{"formula": "am-InGaZnO4 with a surface OH concentration of 6.9 per nm²", "case": "surface Ga atom (bonded to 4 O; 4.7 Å below the adsorbate-free surface's top heavy atom) beside intact adsorbed TaCl5, adsorbed at an areal density of 0.86/nm²", "xc": "r2SCAN ΔSCF on r2SCAN+rVV10 geometries", "remark": "its lab check passed, but had no case like this; one small patch, and a learned potential made the glass; the surface is metastable, as it has a lower form; its calibration, in a metal, may not carry over; at best metastable, as a reacted form is lower; a bond of the surface opens", "core-level Ga 2p3/2 binding energy (from the vacuum level of the adsorbate-free surface, calibrated to one measured line) [eV]": 1121.57}